DFT results

r²SCAN+rVV10 run on bare monoclinic ZrO2(-111), surface O atom (bonded to 2 Zr, and to B of the adsorbate; level with the adsorbate-free surface's top heavy atom) beside intact adsorbed BCl3, coverage 0.75 per nm² finished: length of the shortest oxygen–zirconium bond = 2.12 Å, length of the longest oxygen–zirconium bond = 2.21 Å, O–B(ads) bond length = 1.37 Å